* AlGe₃Ir₄La₂ [P-4m2, no. 115]: DFT-r2SCAN energy of formation -0.9 eV/atom
* Li₂MnSe₄Si [Pmn2₁, no. 31]: DFT-r2SCAN energy of formation -1.0 eV/atom
* Eu3Gd(PO4)4 [Cm]: DFT-r2SCAN energy of formation -3.0 eV/atom
* Mo3Te2Se7Br10 [P-1]: r2SCAN+rVV10 energy of formation -0.5 eV/atom
* Bi₂CeMnO₆ [R3, no. 146]: r2SCAN+U energy of formation -2.1 eV/atom
* Rh₂V₅W [Amm2, no. 38]: DFT-r2SCAN energy of formation -0.3 eV/atom
* MnN2F4 [C2/m]: r2SCAN+U+rVV10 energy of formation -1.7 eV/atom
* C₈H₂₀I₄N₂Pb [P2₁/c, no. 14]: r2SCAN+rVV10 energy of formation -0.3 eV/atom